Crystal; Symmetry; Functional; Result
hexagonal SrIn3; No. 194; DFT (r2SCAN); "mean Bader atomic volume of strontium 20.9 Å³; mean Bader atomic volume of indium 31.6 Å³"
cubic Laves phase PuIr2; -; DFT (r2SCAN); "mean Bader atomic volume of plutonium 18.1 Å³; mean Bader atomic volume of iridium 18.0 Å³"
monoclinic Mg8Ni2Pt; No. 12; DFT (r2SCAN); "mean Bader atomic volume of magnesium 7.3 Å³; mean Bader atomic volume of nickel 43.4 Å³; mean Bader atomic volume of platinum 49.9 Å³"
orthorhombic Sr2BiSnSe5; No. 36; r²SCAN+rVV10; "mean Bader atomic volume of strontium 20.3 Å³; mean Bader atomic volume of bismuth 24.6 Å³; mean Bader atomic volume of tin 21.4 Å³; mean Bader atomic volume of selenium 34.4 Å³"
tetragonal CaYNi4P4; No. 123; DFT (r2SCAN); "mean Bader atomic volume of calcium 11.8 Å³; mean Bader atomic volume of yttrium 13.8 Å³; mean Bader atomic volume of nickel 11.7 Å³; mean Bader atomic volume of phosphorus 16.8 Å³"
Sr2Co3O8; P-1; r²SCAN+U; "mean Bader atomic volume of strontium 17.0 Å³; mean Bader atomic volume of cobalt 6.9 Å³; mean Bader atomic volume of oxygen 12.7 Å³"
ScZrPSe; R3m; DFT (r2SCAN); "mean Bader atomic volume of scandium 11.7 Å³; mean Bader atomic volume of zirconium 14.1 Å³; mean Bader atomic volume of phosphorus 25.0 Å³; mean Bader atomic volume of selenium 28.0 Å³"
monoclinic KHgF2; No. 6; DFT (r2SCAN); "mean Bader atomic volume of potassium 19.5 Å³; mean Bader atomic volume of mercury 28.2 Å³; mean Bader atomic volume of fluorine 17.2 Å³"
Fr2US4; I4/mmm; r²SCAN+rVV10; "mean Bader atomic volume of francium 42.9 Å³; mean Bader atomic volume of uranium 17.4 Å³; mean Bader atomic volume of sulfur 32.3 Å³"
tetragonal Sc3MnRu4; No. 123; DFT (r2SCAN); "mean Bader atomic volume of scandium 9.9 Å³; mean Bader atomic volume of manganese 10.9 Å³; mean Bader atomic volume of ruthenium 21.0 Å³"
orthorhombic Au4In; No. 74; DFT (r2SCAN); "mean Bader atomic volume of gold 19.3 Å³; mean Bader atomic volume of indium 15.6 Å³"
Ba2Au6InGa; C2/m; DFT (r2SCAN); "mean Bader atomic volume of barium 28.6 Å³; mean Bader atomic volume of gold 27.9 Å³; mean Bader atomic volume of indium 20.8 Å³; mean Bader atomic volume of gallium 14.5 Å³"
monoclinic LiAs (lithium monoarsenide); No. 14; DFT (r2SCAN); "mean Bader atomic volume of lithium 3.9 Å³; mean Bader atomic volume of arsenic 32.3 Å³"
triclinic PtS6Cl2; No. 2; r²SCAN+rVV10; "mean Bader atomic volume of platinum 20.7 Å³; mean Bader atomic volume of sulfur 21.8 Å³; mean Bader atomic volume of chlorine 27.2 Å³"
monoclinic C13H17NO; No. 4; r²SCAN+rVV10; "mean Bader atomic volume of carbon 9.1 Å³; mean Bader atomic volume of hydrogen 6.5 Å³; mean Bader atomic volume of oxygen 18.5 Å³; mean Bader atomic volume of nitrogen 13.4 Å³"
Ta2NbTe6; C2/m; r²SCAN+rVV10; "mean Bader atomic volume of tantalum 15.6 Å³; mean Bader atomic volume of niobium 15.9 Å³; mean Bader atomic volume of tellurium 32.3 Å³"